Rb2SeS2 (space group Cmc21) was studied in r2SCAN+rVV10 shifted to the HSE06 gap, where its refractive index na at 589 nm equals 2.55, its refractive index at 589 nm for light polarized along b equals 1.93 and its index of refraction for c-polarized light (589 nm) equals 2.40.
Within r2SCAN meta-GGA, Ga3Sr8N8 (space group C2/m) is found to have a plasma frequency ωp of 1.05 eV, a root mean square (RMS) electron velocity on the Fermi surface of 3.14 ×10⁵ m/s, a figure of merit ρ0λ of 162 ×10⁻¹⁶ Ω m², a plasma frequency along the direction where it is lowest of 0.83 eV, a largest intraband plasma frequency of 1.34 eV and a product of resistivity and electron mean free path along the most favourable axis of 95.3 ×10⁻¹⁶ Ω m².
Within r2SCAN+U, V4CaO8 (space group Cm) is found to have a CBM effective mass of 4.40 mₑ.
MnCu3Te4 (space group P-43m) was studied in r2SCAN+rVV10, where its C11 equals 54.2 GPa, its C12 equals 32.7 GPa and its C44 equals 18.9 GPa.
AlAgAu2 (space group P4/mmm) was studied in r2SCAN meta-GGA, where its V/N equals 16.7 Å^3/atom.
Within r2SCAN meta-GGA, Zr2CrK2S6 (space group C2/m) is found to have a V/N of 23.6 Å^3/atom.
AuRhRuNb (space group Pmmm) was studied in r2SCAN meta-GGA, where its principal component of the electric field gradient at the niobium site equals -1.16 ×10²¹ V/m², its niobium electric field gradient (EFG) asymmetry parameter equals 0.71, its magnitude of CQ(Nb) equals 8.94 MHz, its highest nuclear quadrupole resonance frequency of niobium equals 1.43 MHz, its principal component of the electric field gradient at the ruthenium site equals -4.29 ×10²¹ V/m² and its ruthenium electric field gradient (EFG) asymmetry parameter equals 0.62.
119Sn Mössbauer spectroscopy of SnAg5Mg (space group C2/c) was studied in r2SCAN meta-GGA, where its isomeric shift of Sn referred to CaSnO3 or SnO2 equals 2.19 mm/s, its Mössbauer quadrupole splitting of tin equals -0.97 mm/s, its principal component of the electric field gradient at the tin site equals 10.6 ×10²¹ V/m² and its tin electric field gradient (EFG) asymmetry parameter equals 0.84.
AuCu3 (space group Pmmn) was studied in r2SCAN meta-GGA, where its absorption cross section per unit volume of a small sphere in water from 400 to 700 nm equals 24 μm²/μm³ and its absorption cross section per unit volume of a small sphere in water from 700 to 1350 nm equals 3.3 μm²/μm³.
Ba6Se3SCl2 (space group C2/m) was studied in r2SCAN+rVV10, where its interband ε2 at 0.5 eV equals 0.74, its interband ε2 at 0.75 eV equals 0.34, its interband ε2 at 1 eV equals 0.24, its interband ε2 at 1.25 eV equals 0.16, its interband ε2 at 1.5 eV equals 0.12 and its interband ε2 at 2 eV equals 0.12.
Within r2SCAN+rVV10 shifted to the HSE06 gap, In3Sc2YSe6 (space group C2/m) is found to have a refractive index na at 589 nm of 3.59, a refractive index at 589 nm for light polarized along b of 3.60 and a refractive index at 589 nm normal to the ab plane of 4.19.
LaY2ScS6 (space group R3) was studied in r2SCAN+rVV10, where its C15 equals 4.0 GPa.
Within r2SCAN meta-GGA, Ir3MnLa2Sb4 (space group P-4m2) is found to have a DOS at the Fermi level of 0.42 per eV per atom.
Within r2SCAN meta-GGA, RhMg3Ca (space group P21/m) is found to have a plasma frequency ωp of 4.27 eV, a root mean square (RMS) electron velocity on the Fermi surface of 5.95 ×10⁵ m/s, a figure of merit ρ0λ of 17.1 ×10⁻¹⁶ Ω m², a plasma frequency along the direction where it is lowest of 3.81 eV, a largest intraband plasma frequency of 4.89 eV and a product of resistivity and electron mean free path along the most favourable axis of 13.4 ×10⁻¹⁶ Ω m².
CaGe4O9 (space group C2) was studied in r2SCAN meta-GGA, where its hole effective mass at 4° from the c axis equals 3.9 mₑ, its mh* (4° from a*) equals 20 mₑ and its hole effective mass along [010] equals 24 mₑ.
AuNb2Hf (space group P4mm) was studied in r2SCAN meta-GGA, where its ε′(633 nm) equals -5.9 and its ε2 at 633 nm equals 23.
In the lab, CsSmSiS4 (orthorhombic) shows a density of 3.814 g/cm³ (single crystal, X-ray density). Within r2SCAN+rVV10, CsSmSiS4 (space group P212121) (remark: 4f levels left out) is found to have an energy above the hull (EAH) of 0.0 meV/atom and a mass density of 3.87 g/cm³.
SrRh2P2 (space group I4/mmm) was studied in r2SCAN meta-GGA, where its plasma frequency ωp equals 4.32 eV, its root mean square (RMS) electron velocity on the Fermi surface equals 4.91 ×10⁵ m/s, its figure of merit ρ0λ equals 13.9 ×10⁻¹⁶ Ω m², its plasma frequency along the direction where it is lowest equals 3.87 eV, its largest intraband plasma frequency equals 4.53 eV and its product of resistivity and electron mean free path along the most favourable axis equals 12.5 ×10⁻¹⁶ Ω m².
Within r2SCAN+U, SrMn4F12 (space group Im-3m) is found to have an average Bader volume of Sr of 15.7 Å^3, an average Bader volume of Mn of 8.6 Å^3 and an average Bader volume of F of 15.1 Å^3.
Within r2SCAN+rVV10, C8H4Br2O2 (space group C2/c) is found to have a CBM effective mass of 3.80 mₑ.
Within r2SCAN meta-GGA, InAg6Mg (space group Amm2) is found to have a shortest Ag–Ag bond length of 2.87 Å, a first-neighbor distance r(Ag–In) of 2.90 Å and a first-neighbor distance r(Mg–Ag) of 2.90 Å.
Within r2SCAN+rVV10, Sn2H3CPO3Cl2 (space group P-1) is found to have a ⟨q_Bader⟩(Sn) of 1.43 e, a ⟨q_Bader⟩(H) of 0.08 e, a ⟨q_Bader⟩(C) of -0.79 e, a ⟨q_Bader⟩(P) of 3.66 e, a ⟨q_Bader⟩(O) of -1.53 e and a ⟨q_Bader⟩(Cl) of -0.68 e.
Within r2SCAN meta-GGA, YErLi2Se4 (space group P2/m) is found to have a mh* (⊥ bc plane) of 0.36 mₑ, a hole effective mass along [010] of 1.8 mₑ and a c-axis hole effective mass of 1.9 mₑ.
Zn4MnS5 (space group Cm) was studied in r2SCAN meta-GGA, where its net spin moment equals 0.00 μ_B/atom.